Computed values

TiCu2 (P6/mmm, No. 191) by DFT (r2SCAN) → density 6.32 g/cm³, energy above competing phases 495 meV/atom, cohesive energy 3.79 eV/atom, states at Fermi level 0.94 per eV per atom
half-Heusler YPdSb (F-43m) by r²SCAN+rVV10 → density 7.50 g/cm³, cohesive energy 5.10 eV/atom